First-principles data

Compound; Symmetry; Case; Functional; Result
NbO2; R3m; -; LDA; "N(E) within ~0.2 eV of E_F 0.763 states/eV per atom; avg. Fermi velocity v_F 2.285 10⁵ m/s"
YAuInAl4; P4/mmm; on the lattice of YRhInAl4; r²SCAN+SOC; N(E) within ~0.2 eV of E_F 0.250 states/eV per atom
NiSi2; Fm-3m; +3% uniaxial strain along [110], other dimensions held; HSE; "N(E) within ~0.2 eV of E_F 0.240 states/eV per atom; avg. Fermi velocity v_F 7.564 10⁵ m/s; energy relative to the unstrained structure 6.971 meV/atom; σ_uniaxial (tensile > 0) 6.293 GPa"
WMoRh2; Pmm2; -; GGA-PBEsol; "N(E) within ~0.2 eV of E_F 0.738 states/eV per atom; arithmetic mean of the Voigt and Reuss shear moduli 157.3 GPa; E_Hill 403.4 GPa; Drude plasma energy ħω_p averaged over directions 6.713 eV; direction-averaged ρλ 6.718 10⁻¹⁶ Ω m²; isotropic Poisson ratio (VRH) 0.282"
Ba2CuO2F2; I4/mmm; -; r²SCAN; N(E) within ~0.2 eV of E_F 0.105 states/eV per atom
ZnIr2Sn2; P-3m1; -; LDA+SOC; N(E) within ~0.2 eV of E_F 0.443 states/eV per atom
NiAs-type IrSb; -; -; HSE; "N(E) within ~0.2 eV of E_F 0.349 states/eV per atom; avg. Fermi velocity v_F 9.885 10⁵ m/s"
TiNbMoCu; F-43m; +1% biaxial strain in the (001) plane; AM05; "N(E) within ~0.2 eV of E_F 0.994 states/eV per atom; avg. Fermi velocity v_F 3.353 10⁵ m/s; energy relative to the unstrained structure 1.341 meV/atom; half-trace of the in-plane stress tensor (compression negative) 1.663 GPa"